Computed values

Formula, Space group, System, Theory, Remark, Result
Na2BeGeAs2, #156, "neutral Ge interstitial (Ge_i), 54-atom supercell, elemental reference states", AM05, doubtful: it includes the strain energy of another functional's geometry, formation energy E_f 2.2 eV
GaAl4N2P3, #119, -, MACE-MPA-0+D3(BJ) (machine-learned potential), -, atomic volume 15 Å³/atom
BaDy2NiO5, #71, -, r²SCAN, -, magnetic moment 1.3 μ_B/atom
Ga3PAs2, Cc, -, r²SCAN, -, ΔEf -0.5 eV/atom
Ti2CoIn(100), #12, 12.3 Å thin film, r²SCAN, -, surface energy 1.7 J/m²
NbMo3, Immm, -, r2SCAN+SOC, -, density of states within about 0.4 eV of the Fermi energy 0.493 states/eV per atom
Cs2NiCl5, I4mm, -, optB86b-vdW, -, calculated largest spacing between adjacent energy levels near the Fermi level 0.545 eV; calculated E_gap (HOMO-LUMO) 0.545 eV
CdPt2Ga, #69, -, HSE06, -, density of states within about 0.4 eV of the Fermi energy 0.218 states/eV per atom